Task: estimate the DFT-r2SCAN result for an Al dopant on a Co site (next to 9 Co and 3 Pd) in CoPd (P-6m2, hexagonal) (6.25% Al substitution).
Answer: mean density of states in a window of roughly ±0.4 eV centred on E<sub>F</sub> 0.817 states/eV per atom, degree of spin polarisation around E<sub>F</sub> -60.83 %, M<sub>tot</sub> per cell 34.41 μ_B and largest local magnetic moment (spin contribution) 2.239 μ_B

Q: What does DFT-HSE06 give for a (110) slab of Au<sub>2</sub>MgY (P4/mmm, tetragonal) (film thickness 9.6 Å)?
A: The theoretical VBM–CBM gap is 0.00 eV.

Task: estimate the DFT-r2SCAN result for the (11-20) surface of In2TeSe (R-3m) (6.4 Å film).
Answer: mean nearest-neighbour distance 2.899 Å, film thickness measured between the outermost atomic centers 4.186 Å and smallest interatomic separation 2.810 Å

Task: estimate the DFT-r2SCAN result for a neutral Xe interstitial defect in BaO<sub>3</sub>Pb (Imma, orthorhombic) (supercell of 30 atoms).
Answer: largest displacement of a host atom 2.858 Å

Q: What does optB88-vdW give for As substituting for Sb (site 1 of 3) in SbTe (P-3m1) (1 in 24) (remark: doubtful: it includes the strain energy of another functional's geometry)?
A: The ΔE<sub>sub</sub> is 0.38 eV.

Q: What does r²SCAN+D3(BJ) give for the (010) surface of CaZrO3 (Cmcm) (20.7 Å film)?
A: The E<sub>surf</sub> is 1.98 J/m2.

Task: estimate the DFT-HSE06 result for a (110) slab of CdS<sub>2</sub>Zn (Pmn2<sub>1</sub>, orthorhombic) (film thickness 10.2 Å).
Answer: conduction band minimum below the vacuum level 3.74 eV

Q: What does DFT-PBEsol give for RbTeS2 (P1)?
A: The bulk modulus K is 15 GPa.